Simulation summary

crystal; system; theory; remark; result
Ir_5 on the α-cristobalite SiO2(101) surface, surface F concentration 4.9 nm⁻²; lowest-energy structure found, unreacted with the surface; DFT-PBEsol; "the same calculation in r2SCAN+rVV10 missed its lab check; a lower flat form between the capping groups may have been missed; a cluster reacted with the surface in this method; the flat form may be barely stable, or a saddle; the flat form isn't level"; "formation energy per metal atom (reference: bulk metal) 3.77 eV; binding energy per atom relative to free atoms (positive = bound) 4.60 eV"
a 2-atom Pd cluster on bare TiN(111), ending in Ti; lowest form found, unreacted with the surface; r2SCAN+rVV10; "this method missed its lab check; the program warned about an electronic state; the slab's magnetism may be an artefact; this method wrongly makes the bulk metal magnetic"; formation energy per metal atom (reference: bulk metal) -0.63 eV
Ni 4-mer on Si(111) with a complete CH3 termination of one CH3 on every top Si atom; lowest-energy structure found, unreacted with the surface; rev-vdW-DF2; "the same calculation in r2SCAN+rVV10 missed its lab check; may include a change of the surface itself; an atom lies within the surface; the flat form isn't level"; "formation energy per metal atom (reference: bulk metal) 0.87 eV; fragmentation energy into adsorbed clusters of 2 and 2 atoms 2.55 eV"
a 6-atom Fe cluster on bare monoclinic HfO2(-111); lowest form found, unreacted with the surface; DFT-PBEsol; the same calculation in r2SCAN+rVV10 missed its lab check; "formation energy per metal atom (reference: bulk metal) 1.81 eV; binding energy per atom relative to free atoms (positive = bound) 3.85 eV; fragmentation energy into adsorbed clusters of 4 and 2 atoms 2.50 eV; fragmentation energy into adsorbed clusters of 3 and 3 atoms 2.64 eV"
Rh5 on S-deficient monolayer MoS2 (freestanding, one S vacancy per 16 top S sites); lowest-energy structure found, unreacted with the surface; rev-vdW-DF2; the same calculation in r2SCAN+rVV10 missed its lab check; "formation energy per metal atom (reference: bulk metal) 1.68 eV; binding energy per atom relative to free atoms (positive = bound) 4.43 eV"